Simulation summary

| Formula | Space group | Method | D_calc [g/cm^3] | Mean nearest-neighbour distance [Å] | Cell length a [Å] | c [Å] | Average Ru-site bond length (13 nearest neighbors) [Å] |
|---|---|---|---|---|---|---|---|
| rhombohedral Ru4GeSi3 | R3 | DFT (PBEsol) | 8.797 | 2.402 | 6.666 | 8.258 | 2.707 |